DFT results

* clean (100) surface of germanium with p(2×2) ordering of buckled dimers, Ru atom (bonded to 9 C, and to Ge of the surface) of intact adsorbed RuCp2, 0.78 nm⁻² coverage: r2SCAN on r2SCAN+rVV10 geometries (remark: partly dissociated, with a bond stretched by over 18%) ground-state Bader charge of Ru 0.50 e, Bader charge on Ru in the core-hole state, including the charge of the hole 0.21 e, ΔN_Bader of the adsorbate (core-hole state minus ground state, overestimates charge transfer) 0.46
* amorphous Al₂O₃ film between (0001)-oriented ruthenium electrodes, Ru atom (bonded to 9 Ru at 2.55 to 2.76 Å; in the electrode's outer plane) in a stack: r²SCAN (remark: one small model of the interface; the stack has a lower, rebuilt form) ground-state Bader charge of Ru -0.03 e
* interstitially incorporated Ru in amorphous SnO₂, total charge +4, sample mean over the set of cells: r²SCAN (remark: a learned potential made the glass; charge or spin leaves the guest in some cells) atoms-in-molecules charge of Ru in the pre-migration state 2.09 e, M_tot (initial state of migration) 2 μ_B, closest-atom distance from Ru at the starting site for migration 1.77 Å, distortion energy of the amorphous matrix in the initial state of migration 8.84 eV
* niobium disilicide [P6₂22], Ruᵢ diffusion: r²SCAN Bader charge on Ru at the saddle point -1.35 e, local magnetic moment on Ru in the transition state 0 μ_B, transition-state relaxation volume 19.9 Å3, minimum Ru-Si distance at the transition state 2.19 Å, minimum Ru-Nb distance at the transition state 2.49 Å
* interstitially incorporated Ru in amorphous La₂Hf₂O₇, total charge +1, sample mean over the set of cells: r²SCAN (remark: a learned potential made the glass) atoms-in-molecules charge of Ru at the migration TS 0.64 e, total magnetisation at the diffusion saddle point 1 μ_B, nearest-neighbour distance of Ru at the migration saddle point 2.00 Å, host strain energy at the saddle point of the hop 1.94 eV